First-principles data

(100)-oriented SnPb4Se2Te3 surface in Imm2, slab thickness = 8.9 Å / HSE06 hybrid DFT / calculated smallest direct gap: 1.326 eV
(101)-oriented ZnCu2Br4 surface in I-42m, slab thickness = 5.0 Å / DFT (PBEsol) / calculated smallest direct gap: 2.080 eV